Simulation summary

Sc-Mo-Mn compound Sc<sub>2</sub>MoMn (P4mm)
functional: HSE06
calculated band-gap energy: 0.00 eV

TaNi6Cu5 (P2/m), (001) surface, 18.4 Å film
functional: HSE06
work function Φ: 4.60 eV

AlSiP<sub>3</sub> (Pnma), neutral Si vacancy, 40-atom cell
functional: mBJ
calculated largest energy gap near the Fermi level: 0.233 eV
calculated HOMO-LUMO gap: 0.000 eV

Ag-Cu compound AgCu (P4/mmm)
functional: SevenNet-l3i5 (machine-learned potential)
VRH shear modulus G: 26.50 GPa
E<sub>VRH</sub>: 73.41 GPa
elastic tensor component C<sub>11</sub>: 128.3 GPa
elastic tensor component C<sub>12</sub>: 89.89 GPa
elastic tensor component C<sub>13</sub>: 100.8 GPa
elastic tensor component C<sub>33</sub>: 119.8 GPa

barium lead vanadium oxide BaPb<sub>3</sub>V<sub>2</sub>O<sub>8</sub> (Amm2)
functional: r2SCAN
Pb–neighbour distance averaged over the 9 closest atoms: 2.727 Å

Mg-W-Rh compound MgWRh<sub>2</sub> (P4/mmm)
functional: PBEsol
volume: 14.7 Å³ per atom

strontium iridium indium germanide Sr<sub>2</sub>Ir<sub>4</sub>InGe<sub>3</sub> (P-4m2), neutral Ir vacancy (site 1 of 3), 30-atom cell
functional: r²SCAN+SOC
density of electronic states g(E) within roughly 0.4 eV on either side of the Fermi level: 0.459 states/eV per atom

scandium titanium niobium germanide Sc<sub>2</sub>TiNbGe<sub>2</sub> (P-4m2), (001) surface, 14.6 Å film
functional: HSE06
remark: doubtful: it includes the strain energy of another functional's geometry
E<sub>surf</sub>: 1.02 J/m2